First-principles data

LN-type ZnSnO3, Nb atom occupying a Zn lattice site, site fraction 1/8 | r²SCAN-L | calculated largest spacing between adjacent energy levels near the Fermi level 1.023 eV | calculated energy of the lowest unoccupied state relative to the highest occupied state 0.000 eV; vs experiment: undoped ZnSnO3 (R3c): band gap = 3.4 eV
LiBaP (11-20) (P6_3/mmc), 4.5 Å slab | PBEsol | ionisation energy 2.00 eV
Zr3Ga7 (100) (C2/m), 15.0 Å slab | v2-sregTM | WF 4.02 eV
Ca3In3Sn2 (110) (Cmcm), 8.7 Å slab | r²SCAN | near-Fermi-level density of states (DOS, window half-width ≈ 0.2 eV) 0.614 states/eV per atom